First-principles data

[r²SCAN] RbMnCrSe2 (space group P3m1): calculated density = 4.50 g/cm3, formation energy ΔEcp relative to the most competing phases = 106 meV/atom, cohesive energy Ec = 3.42 eV per atom